Simulation summary

crystal & symmetry & system & theory & remark & net spin magnetic moment per cell [μ_B] & highest spin moment of any atom [μ_B] \\
\hline
KCsHCl & P4mm & neutral H-site vacancy (VH), 32-atom cell & PBEsol & - & 1 & 0.016 \\
Pb₂ZrTiO₆ (PZT 50/50) & Pmm2 & Sb-on-Pb substitution (SbPb), 1 in 8 & PBEsol & doubtful: the moment doesn't fit the electron count, so bands are partly filled on this k-mesh & 0.704 & 0.113 \\
MgSiO₃ (magnesium metasilicate) & C2/m & neutral Mg-site vacancy (VMg), 30-atom cell & PBEsol & doubtful: the moment doesn't fit the electron count, so bands are partly filled on this k-mesh & 1.779 & 0.518 \\
GaInS₃ & R3c & Zn-on-In substitution (ZnIn), 1 in 6 & PBE & - & 0.959 & 0.068 \\
MnAlO3 & P-1 & Sn substituting for Mn, 1 in 6 & AM05 & - & 5 & 4.278 \\
Zn₂Ni₃O₈ & P6₃mc & F-on-O substitution (FO) (next to 3 Ni), 1 in 16 & r2SCAN & doubtful: the moment doesn't fit the electron count, so bands are partly filled on this k-mesh & 2.124 & 0.573 \\
VScBr₆ & P3̄1m & Mg-on-Sc substitution (Mg_Sc), 1 in 6 & rVV10 & - & 11 & 1.716 \\
InScN₂ & R3̄m & Zr-on-In substitution (ZrIn), under +1.6% of biaxial strain in the (0001) plane ({111} on the underlying cubic axes), 1 in 7 & PBEsol & doubtful & 0.327 & 0.044 \\
Mo₂SeTe₃ & P3m1 & Sb-on-Te substitution (SbTe) (site 3 of 3), 1 in 12 & rev-vdW-DF2 & doubtful & 0.204 & 0.037 \\
layered lithium cobalt oxide & - & Ca-on-Li substitution (CaLi), 1 in 7 & PBEsol & doubtful: the moment doesn't fit the electron count, so bands are partly filled on this k-mesh & 0.852 & 0.124 \\
Ga5AlP6 & P3m1 & Cd substituting for Al, 1 in 4 & PBE & doubtful: the moment doesn't fit the electron count, so bands are partly filled on this k-mesh & 0.555 & 0.066 \\
MgZnSe2 & P3m1 & neutral Zn vacancy, 36-atom cell & PBEsol & doubtful: the moment doesn't fit the electron count, so bands are partly filled on this k-mesh & 1.49 & 0.176 \\
WSnO₅ & Pm & vanadium-on-W substitution (site 1 of 2), 1 in 4 & PBEsol & doubtful: the moment doesn't fit the electron count, so bands are partly filled on this k-mesh & 0.883 & 0.099 \\
ZnN₂O₆ & Pa3̄ & In-on-Zn substitution (InZn), 1 in 4 & PBEsol & - & 1 & 0.067 \\
Ti₃HfO₈ & Cmmm & Nb-on-Ti substitution (NbTi) (site 1 of 2), 1 in 6 & WC & doubtful: the moment doesn't fit the electron count, so bands are partly filled on this k-mesh & 0.857 & 0.172 \\
NbLi₄KO₅ & P1̄ & neutral antisite Li on the Nb sublattice (LiNb), 44-atom cell & AM05 & - & 3.999 & 0.697 \\